Computed values

## magnesium lead sulfide (MgPbS₂) (P4/mmm, No. 123)
MACE-MPA-0 (machine-learned potential) results
energy of mixing from PbS and MgS in the Fm-3m structure: 190.4 meV/atom